Simulation summary

Q: What does r2SCAN give for glaserite-type K3YbV2O8?
A: The energy above the convex hull is 0.0 meV/atom, the atomisation energy per atom is 5.34 eV/atom, the mass density is 3.85 g cm⁻³ and the ΔEf with SOC is -2.754 eV/atom.

Task: estimate the r2SCAN result for Sr2MgUS5 [Cmc21].
Answer: main component Vzz of the EFG tensor at Mg 2.27 ×10²¹ V/m², EFG asymmetry (Mg) 0.47, Mg quadrupolar coupling constant CQ (absolute value) 10.9 MHz and highest zero-field quadrupole resonance frequency of the Mg nuclei 3.15 MHz

Task: estimate the r2SCAN result for NaTbSi2O6 [P2_1/c, No. 14].
Answer: electron effective mass for density of states calculations 0.50 m_e, effective conduction band density of states (300 K) 8.8e+18 cm⁻³, energy separation to the next conduction band 0.66 eV, effective mass of holes 6.4 m_e, density of states effective mass of holes 11 m_e and effective density of states in the valence band at 300 K 9.1e+20 cm⁻³

Q: What does r²SCAN+U give for RbFePaO5 [C2/c, No. 15]?
A: The n(Pa 5f) per atom summed over filled states is 1.5, the occupied Pa 5f band center relative to the valence band maximum is -1.89 eV, the n(O 2p) per atom summed over filled states is 4.8 and the occupied O 2p band center relative to the valence band maximum is -2.09 eV.

Q: What does r2SCAN give for CoRhPd2As2 [P-4m2, No. 115]?
A: The n(Co 3d) per atom summed over filled states is 8.0, the occupied Co 3d band center relative to the Fermi level is -1.66 eV, the n(Rh 4d) per atom summed over filled states is 8.2, the occupied Rh 4d band center relative to the Fermi level is -3.52 eV, the n(Pd 4d) per atom summed over filled states is 9.2 and the occupied Pd 4d band center relative to the Fermi level is -3.08 eV.

Q: What does r²SCAN+U give for CaNiCrO(PO4)2 [Pnma, No. 62]?
A: The main component Vzz of the EFG tensor at Ca is -2.62 ×10²¹ V/m², the EFG asymmetry (Ca) is 0.89, the Ca quadrupolar coupling constant CQ (absolute value) is 2.59 MHz, the highest zero-field quadrupole resonance frequency of the Ca nuclei is 0.507 MHz, the main component Vzz of the EFG tensor at Ni is 1.35 ×10²¹ V/m² and the EFG asymmetry (Ni) is 0.78.

Task: estimate the r2SCAN result for BiCuPtSe3 [P2_12_12_1, No. 19].
Answer: n(Bi 6s) per atom summed over filled states 1.9, occupied Bi 6s band center relative to the valence band maximum -10.86 eV, n(Bi 6p) per atom summed over filled states 2.5, n(Cu 3d) per atom summed over filled states 9.7, occupied Cu 3d band center relative to the valence band maximum -2.11 eV and n(Pt 5d) per atom summed over filled states 8.8

Q: What does r2SCAN give for Mg4NiZn [I4/mcm]?
A: The E_f is -0.06 eV/atom.